Computed values

## cadmoselite (CdSe), nitrogen in an interstitial position
r2SCAN+rVV10 results
d_min(N–Se), q = 0: 1.83 Å